First-principles data

According to ωB97M-V/SMD//B3LYP-D4, the aqueous oxidation of the Si-Si bond of SiH(SiH3)2-SiH3 (a cluster model of silicon) by peracetic acid with HF (3 further explicit waters, etchant at 1 mol/L, its parts already together, one-step oxidation) (remark: this method missed its lab check) has a reactant complex (RC) electronic energy relative to infinitely separated reactants of -24.1 kJ mol⁻¹, an electronic energy of the transition state relative to the separated reactants (2 Si-O bonds form, Si-Si breaks, O-O breaks and 2 H transfers) of 69.1 kJ/mol and a relative electronic energy of the product complex (separated reactants set to zero) of -517.2 kJ mol⁻¹.